First-principles data

We ran r2SCAN+rVV10 on a surface Pd atom (bonded to 9 Pd, and to O of the adsorbate; 0.1 Å above the adsorbate-free surface's top heavy atom; one of 3 alike) beside intact adsorbed RuO4 on clean (111) surface of palladium (surface coverage 0.95 nm⁻²) and found that its minimum bond distance r_min(Pd–Pd) is 2.74 Å, its length of the longest palladium–palladium bond is 2.82 Å and its surface–adsorbate Pd–O bond length is 2.04 Å.